At the r2SCAN level, the copper manganese selenide CuMnSe4 (P21/c, #14) shows an E_f of -0.38 eV per atom.
At the r2SCAN level, the magnesium vanadium rhodium boride Mg2VRh5B2 (P4/mbm, #127) shows an E_f of -0.59 eV per atom.